Q: What does HSE06 ΔSCF on r2SCAN+rVV10 geometries give for a surface Hf atom (bonded to 5 O and N, and to O of the adsorbate; 1.2 Å below the adsorbate-free surface's top heavy atom) beside intact adsorbed acetylacetone (enol) on aminated m-HfO2(001) surface with bridging NH2 and bridging OH coverages of 3.8 and 3.8 nm⁻², respectively (surface concentration Γ = 0.95 nm⁻²) (remark: its lab check passed, but had no case like this; the surface is metastable, as it has a lower form; its calibration, in a metal, may not carry over; at best metastable, as a reacted form is lower; less sure for a transition metal in a compound)?
A: The EB(Hf 4f7/2) (adsorbate-free surface E_vac = 0, calibrated to one experimental line) is 20.74 eV.

Q: What does PBEsol ΔSCF on r2SCAN+rVV10 geometries give for a Hf atom (bonded to 4 O, and to O of the surface) of intact adsorbed Hf(OiPr)4 on a-SiO2 (4.1 OH/nm²) (surface concentration Γ = 0.34 nm⁻²) (remark: its lab check passed, but had no case like this; one small patch, and a learned potential made the glass; the surface is metastable, as it has a lower form; its calibration, in a metal, may not carry over; at best metastable, as a reacted form is lower; less sure for a transition metal in a compound)?
A: The EB(Hf 4f7/2) (adsorbate-free surface E_vac = 0, calibrated to one experimental line) is 21.05 eV.